DFT results

[DFT (r2SCAN)] CoNi2Sr (space group R-3m, No. 166): g(EF) = 0.99 per eV per atom
[r²SCAN+rVV10] Ag3ITe (space group R3, No. 146): electron eff. mass (ab plane) = 0.46 m0, effective mass of electrons along the crystallographic c axis = 0.18 m0
[DFT (r2SCAN)] Fe3Ni (space group Cmmm, No. 65): total magnetic moment per atom = 2.2 μB per atom
[r²SCAN shifted to the HSE06 gap] O5V2 (space group P-1, No. 2): threshold energy for direct absorption of 1 per micrometer = 3.54 eV, calculated optical absorption onset relative to Eg = 0.10 eV, threshold energy for direct absorption of 10 per micrometer = 3.73 eV, direct absorption coefficient at 589 nm = 0.00 per μm, ideal solar cell efficiency η (thickness L = 0.5 μm, direct absorption) = 1.0 %
[DFT (r2SCAN)] ScHf2P3 (space group Pnma): worst-axis resistivity scaling figure of merit ρ0 × λ = 17.1 ×10⁻¹⁶ Ω m²
[r²SCAN + SOC] forsterite (Mg2SiO4) (space group Pnma): valence-band spin splitting Δv = 0.00 meV, spin-splitting coefficient αVB = 0.00 eV Å, CB spin splitting = 0.00 meV, conduction band spin splitting parameter αc = 0.00 eV Å
[r²SCAN+U shifted to the HSE06 gap] CoMnO8Pa2 (space group I-4, No. 82): refractive index at 589 nm (E ⊥ c) = 2.53, n (E ∥ c, λ = 589 nm) = 2.48
[r²SCAN shifted to the HSE06 gap] Hg3ZrS2F6 (space group P-3m1): refractive index at 589 nm (E ⊥ c) = 2.01, n (E ∥ c, λ = 589 nm) = 1.86